crystal & case & method & remark & Δ_rG (500 K, 1 bar) [kJ/mol] & Δ_rG (700 K, 1 bar) [kJ/mol] \\
\hline
gas-phase reaction Ni(CO)3(NCMe) → Ni(CO)2(NCMe) + CO & NCMe: acetonitrile & ωB97M-V//PBE0-D3(BJ) & this method missed its lab check; unsure, as CCSD(T) disagrees & 10 & -23 \\